{"compound": "TaNbO₂I₄", "space_group": "No. 8", "method": "r2SCAN+rVV10", "remark": "doubtful", "effective mass of electrons [mₑ]": 0.95}